First-principles data

Q: What does r²SCAN+rVV10 give for Ti2PSe2 in R-3m?
A: The shear modulus is 34.0 GPa, the Young's modulus is 84.1 GPa, the Poisson ratio is 0.24, the density is 4.94 g/cm³, the hydrostatic bulk modulus is 46.3 GPa and the universal anisotropy index is 2.6.

Task: estimate the r²SCAN result for TiNiAl$_{5}$ intermetallic in P4/mmm.
Answer: shear modulus 71.9 GPa, Young's modulus 180 GPa, Poisson ratio 0.25, density 3.77 g/cm³, hydrostatic bulk modulus 120 GPa and universal anisotropy index 0.15